When gas-phase dissociative attachment (e + AlCl(OH) → OH⁻ + AlCl) is calculated with r2SCAN-D4//ωB97X-D3(BJ) (remark: not checked against measurements), the thermochemical threshold at 0 K is 2.01 eV.
We ran DFT (LDA) on polar Pca2₁ ZrO2 containing Gd on 6.25% of cation sites together with compensating O-site vacancies on 1.56% of O sites ((111) film at 0% biaxial strain, one quasi-random Zr30Gd2O63 cell, single domain, axis 1 the long one and 3 along the polarization as counted from fluorite) (remark: not checked against measurements) and found that its e33 piezoelectric coefficient is -1.08 C m⁻², its e31 piezoelectric coefficient is 0.44 C m⁻², its e32 piezoelectric coefficient is -1.48 C m⁻², its e15 piezoelectric coefficient is 0.09 C m⁻² and its e24 piezoelectric coefficient is 0.98 C m⁻².
When an antiparallel bilayer of GaS sliding from AbbA BaaB to AbbA CbbC stacking (sites lettered from the bottom, anions in capitals) is calculated with optB86b-vdW (remark: not checked against measurements; sensitive to the choice of valence shells), the interlayer binding energy (in AbbA CbbC stacking) is 19.06 meV/Å², the sliding barrier (out of AbbA CbbC stacking) is 13.30 meV per unit cell, the sliding barrier per area (out of AbbA CbbC stacking) is 1.191 meV/Å², the sliding barrier (out of AbbA BaaB stacking) is 12.86 meV per unit cell and the peak interlayer shear stress (out of AbbA CbbC stacking) is 298 MPa.
When the gas-phase reaction PtHMe(cod) → Pt(cod) + CH4 (cod: 1,5-cyclooctadiene) is calculated with transition-state theory on PBE0-D3(BJ) (remark: not checked against measurements; the saddle lies below the separated products), the log10 k∞ (s⁻¹) at 200 °C is -0.8, the log10 k∞ (s⁻¹) at 300 °C is 2.3 and the log10 k∞ (s⁻¹) at 400 °C is 4.5.
We ran PBE0-D3(BJ)//ωB97X-D3(BJ) on the gas-phase silylation reaction TiBr4 + SiHCl3 → Ti(SiCl3)Br3 + HBr (remark: not checked against measurements) and found that its 298 K reaction enthalpy is 147.4 kJ mol⁻¹.
When a surface Ru atom (bonded to H and 9 Ru, and to Ge of the adsorbate; 1.2 Å below the adsorbate-free surface's top heavy atom) beside reacted GeH4 (split into GeH3 (on Ru) and H (on Ru)) on O(2×2)/Ru(0001) surface with hcp-site O at 1/4 ML coverage (coverage 0.99 per nm²) is calculated with r2SCAN ΔSCF on r2SCAN+rVV10 geometries (remark: its lab check passed, but had no case like this; other products may be lower), the Ru 3d5/2 BE (vs. EF, one-point calibration to experiment) is 279.67 eV, the ΔEB(Ru 3d5/2) relative to the substrate line is -0.33 eV, the initial-state component of the Ru 3d5/2 binding energy shift with respect to the substrate line is -0.38 eV and the Ru 3d5/2 XPS shift due to final-state effects, measured from the substrate's own peak is 0.05 eV.
When an O atom (bonded to 1 In, 1 Ga and 1 Zn; 3.94 Å from the defect) at interstitial H (charge -1; as a hydroxyl; nearest metals Ga at 2.3 Å, Zn at 2.6 Å, In at 2.8 Å, In at 2.8 Å and Zn at 2.9 Å) in a-InGaZnO4 (low density, 5.53 g/cc) is calculated with DFT (r2SCAN) (remark: not checked against measurements; a learned potential made the glass; it may ionize in a larger cell; metals trap two of the electrons, and in HSE06 such forms are almost never as stable as charge +1; includes a lasting rearrangement of the glass; without the cell's charged background, about 0.2 eV higher per unit of positive charge; with the core hole its sign may differ), the O 1s binding energy shift in the initial-state approximation, relative to the O mean in the pristine film is -0.94 eV and the defect-induced initial-state shift in the O 1s binding energy of the same atom is -0.68 eV.
We ran HSE06 ΔSCF on r2SCAN+rVV10 geometries on a Hf atom (in C12H33HfN4; bonded to 4 N, and to O of the surface) of reacted Hf(NEtMe)4 (turned into C12H33HfN4 (with H from the slab, on O)) on Si(100)-(2×1) with every dimer capped by one OH and one H, the OH groups aligned on one side of the row (coverage 0.42 per nm²) (remark: not checked against measurements; other products may be lower; less sure, as electrons probably drifted into a level that the hole pulls down; less sure for a transition metal in a compound) and found that its Hf 4f7/2 core-level shift with respect to Hf bound to 4 N in gas-phase TEMAH is -0.08 eV.
We ran PBEsol on r2SCAN geometries on the recoil ejection of Cl from the surface of α-cristobalite SiO2(101) surface with 4.9 Cl atoms per nm² (kick along the outward normal to the Cl atom, which has 1 Cl-Si bond to the surface and is outermost, 1.63 nm² cell at 0 K) (remark: not checked against measurements) and found that its vertical dissociation energy for removing a neutral chlorine atom at fixed geometry is 5.26 eV.
When the Σ9 (114)[1-10] symmetric tilt grain boundary in rock-salt TiN is calculated with DFT (r2SCAN) (remark: not checked against measurements), the Griffith work of fracture to the crystal's plain, relaxed surfaces is 2.18 J m⁻² and the work of cohesion of the perfect crystal across the grain-boundary planes is 4.74 J m⁻².
We ran harmonic transition-state theory on r2SCAN+rVV10//rev-vdW-DF2 on the reaction Ir(acac)2* → Ir(acac)* + acac* on Al/Ir-terminated IrAl(110) (acac: acetylacetonate) (remark: the same calculation in rev-vdW-DF2 missed its lab check on barriers; DFT didn't follow the whole path) and found that its log₁₀ of the forward rate constant kf (s⁻¹) at 200 °C is -3.8, its log₁₀ of the forward rate constant kf (s⁻¹) at 300 °C is -0.6, its log₁₀ of the forward rate constant kf (s⁻¹) at 400 °C is 1.7 and its log10 of the reverse rate coefficient in s⁻¹ per surface site at 300 °C, for unit coverages of the reacting species is -5.3.
We ran PBE0-D3(BJ)//ωB97X-D3(BJ) on the gas-phase dissociative ionization e⁻ + SiH2(NHtBu)2 → SiH2(NHtBu) + NHtBu⁺ (rearranged) + 2 e⁻ (remark: not checked against measurements) and found that its thermochemical threshold at 0 K is 9.02 eV.
We ran DFT (r2SCAN) on w-ZnO with 4.17% In and 2.08% compensating vacancies on the cation sublattice (stress-free, one quasi-random Zn45In2O48 cell, uniform polarization reversal through the layered hexagonal structure) (remark: the same calculation in r2SCAN+rVV10 missed its lab check; real films switch at far lower fields) and found that its intrinsic Ec from the steepest slope of the path (forward) is 15.0 MV/cm and its intrinsic Ec from the steepest slope of the path (backward) is 15.9 MV/cm.
We ran r2SCAN-D4//PBE0-D3(BJ) on gaseous Mn(dmamp)2 (dmamp: 1-dimethylamino-2-methyl-2-propoxo) and found that its energy of the quartet relative to the sextet is 33.9 kJ/mol.
We ran CCSD(T)//ωB97X-D3(BJ) on the gas-phase reaction HN(CH3)2 + Si(OCH3)(OSiH3)3 → Si(OH)(OSiH3)3 + N(CH3)3 (second reactant: a molecular model of a methoxy group; surface modeled: silica) (remark: not checked against measurements) and found that its 298 K reaction enthalpy is -43.2 kJ mol⁻¹.
We ran PBE0-D3(BJ)//ωB97X-D3(BJ) on gaseous PdF4⁺ (doublet, in loosely held pieces, cation of: palladium tetrafluoride) (remark: a ground state's spin is unsure) and found that its electronic energy of the S = 3/2 state relative to the S = 1/2 state is -0.47 eV.
We ran r2SCAN molecular dynamics on one impact of a neutral 25 eV Ar atom on dimerized Si0.5Ge0.5(100) (2×1) with one Cl adsorbed on every dimer atom (incident along the normal, aimed at a point 0.1 Å from the highest atom, which is Cl, on a line that passes 0.10 Å from Cl 2.0 Å above the top and 0.75 Å from Ge at the top, slab at 0 K, depths below the host's highest atom, negative above it) (remark: one trajectory, not a mean) and found that its PE gain (t = 1.2 fs) is -0.01 eV, its PE gain (t = 7.1 fs) is 0.07 eV, its PE gain (t = 13 fs) is 1.05 eV, its PE gain (t = 19.3 fs) is 6.86 eV, its PE gain (t = 25.9 fs) is 14.07 eV and its PE gain (t = 38.2 fs) is 7.89 eV.
We ran DFT (r2SCAN) on wurtzite GaN with B on 12.5% of the cation sites (stress-free, one quasi-random Ga42B6N48 cell, single domain) (remark: the same calculation in r2SCAN+rVV10 missed its lab check) and found that its piezoelectric charge coefficient (d31) is -0.5 pm/V and its piezoelectric charge coefficient (d15) is -1.6 pm/V.
When the aqueous conversion of [ZrCl(OH)(H2O)6]²⁺ (dodecahedral, singlet) to [ZrCl(OH)(H2O)5]²⁺ (pentagonal bipyramidal, singlet) (balanced by liquid water) is calculated with ωB97M-V/SMD//B3LYP-D4 with no outer waters (remark: not checked against measurements), the standard Gibbs energy difference (products − reactants) at 25 °C is -4.3 kJ mol⁻¹.
We ran scalar-relativistic CCSD(T) on an isolated Na⁰–Sc⁰ atom pair (lowest electronic state found, spin-unrestricted) (remark: unlike r2SCAN's) and found that its 2M_S at R = 0.125 Å is 0.00, its 2M_S at R = 0.15 Å is 0.00, its 2M_S at R = 0.2 Å is 2, its 2M_S at R = 1 Å is 2, its 2M_S at R = 1.1 Å is 2 and its 2M_S at R = 1.2 Å is 2.
When CH4 adsorbed on Al3Sc(111) exposing both Al and Sc atoms is calculated with detailed balance with unit sticking on optB88-vdW//rev-vdW-DF2 (remark: the same calculation in rev-vdW-DF2 missed its lab check on binding energies), the lg(k_des/s⁻¹) at T = 200 °C is 11.2, the lg(k_des/s⁻¹) at T = 300 °C is 11.5 and the lg(k_des/s⁻¹) at T = 400 °C is 11.6.
We ran PBEsol ΔSCF on HSE06 geometries on an O atom (bonded to 1 Si at 1.63 Å and 1 Sn at 1.94 Å with an angle of 114°; at the interface) in a stack of amorphous SiO2 on rutile SnO2(101) (remark: atoms' shifts narrowly missed their lab check; one small model of the interface) and found that its core-level O 1s binding-energy shift (relative to the mean line inside the rutile SnO2) is 0.90 eV, its initial-state part of the O 1s shift (relative to the mean line inside the rutile SnO2) is 0.22 eV and its final-state (screening) part of the O 1s shift (relative to the mean line inside the rutile SnO2) is 0.68 eV.
When cyclo[C(CHCH3)CHCHCHCH] adsorbed on Si-terminated CoSi2(111) precovered with 16.1 Si per nm² (1.49 nm² cell) is calculated with rev-vdW-DF2, the Bader net charge Q_ads is -1.08 e, the ΔΦ_ads is -0.49 eV and the highest adsorbate normal-mode frequency (harmonic approximation) is 3131 1/cm.
When an In atom (bonded to 5 O; 3.22 Å from the defect) at an O vacancy holding one H (charge -1; as H on metal; the missing O was bonded to 2 In and 1 Zn; nearest metals In at 1.6 Å, In at 2.1 Å, In at 2.2 Å, Zn at 2.6 Å and Zn at 3.1 Å) in amorphous oxide with a metal composition of In:Ga:Zn = 3:1:1 is calculated with DFT (r2SCAN) (remark: not checked against measurements; a learned potential made the glass; it may ionize in a larger cell; metals trap two of the electrons, and in HSE06 such forms are almost never as stable as charge +1; without the cell's charged background, about 0.2 eV higher per unit of positive charge; with the core hole its sign may differ), the In 1s binding energy shift in the initial-state approximation, relative to the In mean in the pristine film is 0.31 eV and the defect-induced initial-state shift in the In 1s binding energy of the same atom is -0.15 eV.
We ran hybrid DFT (HSE06) on substitutional Cd on the La site in hexagonal lanthana (remark: r2SCAN misplaces the host's 4f levels; the host's gap may be too narrow; not checked against measurements) and found that its (+1/-1) level relative to the valence band maximum is 1.28 eV, its (+1/-1) level's depth below the conduction band minimum is 3.99 eV, its (-1/-3) level relative to the valence band maximum is 4.27 eV and its (-1/-3) level's depth below the conduction band minimum is 1.00 eV.
We ran HSE06 (partly with r2SCAN force constants) + T-matrix and Boltzmann transport on substitutional Na on the Si site in 4H-silicon carbide (4H polytype, quasi-cubic (k) Si site, charge -3, no free-carrier scattering, 1e20 defects/cm³, averaged over directions) (remark: the same calculation in r2SCAN missed its lab check on dopants that give free carriers; from a small supercell, whose images affect the defect strongly) and found that its κL (300 K, defect mass perturbation only) is 459 W/mK.
When the reaction N-SiHCl2* + NH3 → N-SiHCl(NH2)* + HCl (co-reactant's ligand exchange; following N-H* + SiHCl3 → N-SiHCl2* + HCl; the grafted Si is bonded to one NH of the surface) on β-Si3N4(0001) substrate with reactive-site densities of 6.0 NH2/nm² and 6.0 NH/nm² (1.50 nm² cell) is calculated with r2SCAN+rVV10 (remark: this method missed its lab check on barriers), the activation energy with respect to the adsorbed reactant is 0.46 eV, the energy of the transition state above the separated reactants is 0.02 eV and the effective energy barrier including the desorption step (largest climb from any state to any later state) is 0.92 eV.
When ScPt2Sn (Fm-3m) (r2SCAN structure) is calculated with r2SCAN + Boltzmann transport with a constant mean free path (remark: not checked against measurements; the lattice has imaginary phonons at 295 K in one or more functionals), the relative resistivity change in a transverse magnetic field (orbital effect, averaged over three axes, B times mean free path of 100 T nm) is 1.6 %, the relative resistivity change in a transverse magnetic field (orbital effect, averaged over three axes, B times mean free path of 1000 T nm) is 46 %, the orbital magnetoresistance with field parallel to current (average of three axes, B times mean free path = 100 T nm) is 0.90 % and the orbital magnetoresistance with field parallel to current (average of three axes, B times mean free path = 1000 T nm) is 19 %.
We ran PBE0-D3(BJ)/SMD//B3LYP-D4 on Si(OH)3–OSiF3 + H2O (aqueous Si–O cleavage assisted by H3PO4, SiO2 cluster model) (3 further explicit waters, etchant at 1 mol/L, an alternative to the lowest path found, associative path) (remark: this method missed its lab check) and found that its Gibbs free energy barrier at 25 °C (largest rise from the reactants or any preceding minimum) is 77.6 kJ mol⁻¹.
When a Ga atom (bonded to 4 O; 2.86 Å from the defect) at an O vacancy (charge +2; the missing O was bonded to 2 In and 1 Ga; nearest metals In at 2.5 Å, In at 2.6 Å, Ga at 2.9 Å, Ga at 3.1 Å and In at 3.5 Å) in a-InGaO (In:Ga = 3:1) is calculated with HSE06 on r2SCAN geometries (remark: such values missed their lab check; a learned potential made the glass), the ⁷¹Ga C_Q is -9.5 MHz.
We ran DFT-PBEsol on CuInP2S6 (monolayer, structure type CuInP2S6) (at +1% biaxial strain, uniform polarization reversal at fixed lattice) (remark: not checked against measurements) and found that its switching barrier is 232.54 meV per 10-atom cell.
We ran r2SCAN+rVV10 on the reaction La-O + NH3 → La-NH2 + H-O of one molecule with one La-O bond in vitreous LaAlO3 (mean over 3 typical bonds) (remark: this method missed its lab check on reaction energies; a learned potential made the glass; the search is unsure in glasses with a metal; at some sites the attacked bond doesn't fully break) and found that its reaction energy ΔE referenced to the isolated molecule and the bare glass, negative if favorable is 1.38 eV.